harmonic transition-state theory on optB88-vdW//rev-vdW-DF2 gives the reaction CH2NH* → CH2N* + H* on Si/Ti-terminated C54-TiSi2(131) (axes a < b < c) (remark: the same calculation in rev-vdW-DF2 missed its lab check on barriers) a log10 kf(200 °C) in s⁻¹ of -0.2, a log10 kf(300 °C) in s⁻¹ of 2.2, a log10 kf(400 °C) in s⁻¹ of 3.9, a log10 of the site-normalized backward rate constant in s⁻¹ at unit coverages, 300 °C of -1.9 and a log10 of the reactive sticking probability at 300 °C of 0.0.

harmonic transition-state theory on optB88-vdW//rev-vdW-DF2 predicts that the conversion of cyclic BBB to open-chain BBB (both adsorbed) on Mo(321) (remark: the same calculation in rev-vdW-DF2 missed its lab check on barriers) has a log10 kf(200 °C) in s⁻¹ of 11.3, a log10 kf(300 °C) in s⁻¹ of 11.6, a log10 kf(400 °C) in s⁻¹ of 11.9 and a log10(k_rev/s⁻¹) at 300 °C of 9.3.

harmonic transition-state theory on r2SCAN+rVV10//rev-vdW-DF2 predicts that the reaction CH3C(O)CHCHCHCH* + O* → CH2C(O)CHCHCHCH* + OH* on Rh(111) (remark: the same calculation in rev-vdW-DF2 missed its lab check on barriers; the barrier may be too low, as DFT didn't follow the whole path; the slab's lower magnetic state isn't used) has a log10(kf/s⁻¹) at 200 °C, per site at unit coverages of 2.0, a log10(kf/s⁻¹) at 300 °C, per site at unit coverages of 3.9, a log10(kf/s⁻¹) at 400 °C, per site at unit coverages of 5.2 and a log10 of the site-normalized backward rate constant in s⁻¹ at unit coverages, 300 °C of 3.2.

harmonic transition-state theory on rev-vdW-DF2 gives the reaction CH2NH* → CH2* + NH* on Si-terminated MnP-type RhSi(011) (axes b < a < c) (remark: this method missed its lab check on barriers) a log10 kf(200 °C) in s⁻¹ of -1.9, a log10 kf(300 °C) in s⁻¹ of 0.9, a log10 kf(400 °C) in s⁻¹ of 2.8, a log10 of the site-normalized backward rate constant in s⁻¹ at unit coverages, 300 °C of 5.5 and a log10 of the reactive sticking probability at 300 °C of -4.5.

harmonic transition-state theory on rev-vdW-DF2 predicts that the reaction MoO* → Mo* + O* on Mo/Si-terminated tetragonal MoSi2(110) (remark: this method missed its lab check on barriers; only an estimate, as no saddle converged) has a log10 kf(200 °C) in s⁻¹ of 4.9, a log10 kf(300 °C) in s⁻¹ of 6.2, a log10 kf(400 °C) in s⁻¹ of 7.2 and a log10 of the site-normalized backward rate constant in s⁻¹ at unit coverages, 300 °C of 7.9.

harmonic transition-state theory on RPBE//rev-vdW-DF2 predicts that the reaction Ir(acac)* → Ir* + acac* on Ir(111) (acac: acetylacetonate) has a log10 kf(200 °C) in s⁻¹ of -0.7, a log10 kf(300 °C) in s⁻¹ of 1.8, a log10 kf(400 °C) in s⁻¹ of 3.6 and a log10 of the site-normalized backward rate constant in s⁻¹ at unit coverages, 300 °C of 8.4.

harmonic transition-state theory on optB88-vdW//rev-vdW-DF2 predicts that the reaction N2H4* → NH2NH* + H* on Ru(0001) precovered with 1.3 PhEt per nm² (1.59 nm² cell, PhEt: ethylbenzene) (remark: the same calculation in rev-vdW-DF2 missed its lab check on clean surfaces' barriers) has a log10 kf(200 °C) in s⁻¹ of 6.2, a log10 kf(300 °C) in s⁻¹ of 7.5, a log10 kf(400 °C) in s⁻¹ of 8.4 and a log10 of the site-normalized backward rate constant in s⁻¹ at unit coverages, 300 °C of 0.4.

harmonic transition-state theory on RPBE//rev-vdW-DF2 gives HfNCl3* dissociation to HfNCl2* + Cl* on the HfN(100) surface exposing both Hf and N (remark: the program warned about an electronic state) a log10 kf(200 °C) in s⁻¹ of 6.7, a log10 kf(300 °C) in s⁻¹ of 7.7, a log10 kf(400 °C) in s⁻¹ of 8.5 and a log10 of the site-normalized backward rate constant in s⁻¹ at unit coverages, 300 °C of 8.6.

harmonic transition-state theory on r2SCAN+rVV10//rev-vdW-DF2 predicts that the elementary step CHNH2* + * → NH2* + CH* on W(110) (remark: the same calculation in rev-vdW-DF2 missed its lab check on barriers) has a log10 kf(200 °C) in s⁻¹ of 8.7, a log10 kf(300 °C) in s⁻¹ of 9.5, a log10 kf(400 °C) in s⁻¹ of 10.1 and a log10 of the site-normalized backward rate constant in s⁻¹ at unit coverages, 300 °C of -6.1.

harmonic transition-state theory on rev-vdW-DF2 gives the surface reaction Al(CH2CHCH2)(CH3)2_ads → Al(CH2CHCH2)(CH3)_ads + CH3_ads at the Al/Co-terminated (110) surface of CoAl (remark: this method missed its lab check on barriers; a bond is so stretched that an adsorbate may be little more than its pieces; the path may not begin at the reactant's pose) a log10 kf(200 °C) in s⁻¹ of 8.1, a log10 kf(300 °C) in s⁻¹ of 8.8 and a log10 kf(400 °C) in s⁻¹ of 9.2.

harmonic transition-state theory on r2SCAN+rVV10//rev-vdW-DF2 gives the reaction cyclo[CH(Si)CHCHCHCH]* → (Cp)* + Si* on Si-terminated NiSi2(111) (remark: the same calculation in rev-vdW-DF2 missed its lab check on barriers) a log10 kf(200 °C) in s⁻¹ of 3.1, a log10 kf(300 °C) in s⁻¹ of 5.1, a log10 kf(400 °C) in s⁻¹ of 6.5 and a log10 of the site-normalized backward rate constant in s⁻¹ at unit coverages, 300 °C of 3.0.

harmonic transition-state theory on RPBE//rev-vdW-DF2 predicts that the reaction Mo(N(CH3)2)3(NH)* → Mo(N(CH3)2)3N* + H* on Mo/N-terminated β-Mo2N(001) has a log10 kf(200 °C) in s⁻¹ of 5.7, a log10 kf(300 °C) in s⁻¹ of 7.1, a log10 kf(400 °C) in s⁻¹ of 8.1 and a log10 of the site-normalized backward rate constant in s⁻¹ at unit coverages, 300 °C of 2.9.

harmonic transition-state theory on rev-vdW-DF2 gives the reaction Al(CH3)3Cl* + Rh(PF3)2* → Rh(CH3)(PF3)2* + Al(CH3)2Cl* on Al/Rh-terminated RhAl(110) (remark: this method missed its lab check on barriers; a pose with a barely broken bond is lower; only an estimate, as no saddle converged; further bonds break past the saddle) a log10(kf/s⁻¹) at 200 °C, per site at unit coverages of -1.1, a log10(kf/s⁻¹) at 300 °C, per site at unit coverages of 1.3 and a log10(kf/s⁻¹) at 400 °C, per site at unit coverages of 3.1.

harmonic transition-state theory on RPBE//rev-vdW-DF2 gives CHNH2(ads) → NH2(ads) + CH(ads) on δ-Ni2Si(100) with Ni termination, axes b < a < c a log10 kf(200 °C) in s⁻¹ of -0.4, a log10 kf(300 °C) in s⁻¹ of 2.0, a log10 kf(400 °C) in s⁻¹ of 3.7 and a log10 of the site-normalized backward rate constant in s⁻¹ at unit coverages, 300 °C of -0.1.

harmonic transition-state theory on rev-vdW-DF2 gives the reaction Al(CH3)2Cl* + IrCl(CO)3* → Al(CH3)2Cl2* + Ir(CO)3* on the Al/Ir-terminated IrAl(110) surface (remark: this method missed its lab check on barriers; only an estimate, as no saddle converged; further bonds break past the saddle) a log10(kf/s⁻¹) at 200 °C, per site at unit coverages of -2.3, a log10(kf/s⁻¹) at 300 °C, per site at unit coverages of 0.3, a log10(kf/s⁻¹) at 400 °C, per site at unit coverages of 2.1 and a log10 of the site-normalized backward rate constant in s⁻¹ at unit coverages, 300 °C of 0.1.

harmonic transition-state theory on optB88-vdW//rev-vdW-DF2 predicts that AlHCl2* -> AlHCl* + Cl* on γ-TiAl(110) with Al termination (remark: the same calculation in rev-vdW-DF2 missed its lab check on barriers) has a log10 kf(200 °C) in s⁻¹ of 9.0, a log10 kf(300 °C) in s⁻¹ of 9.7, a log10 kf(400 °C) in s⁻¹ of 10.2, a log10 of the site-normalized backward rate constant in s⁻¹ at unit coverages, 300 °C of 11.7 and a log10 of the reactive sticking probability at 300 °C of 0.0.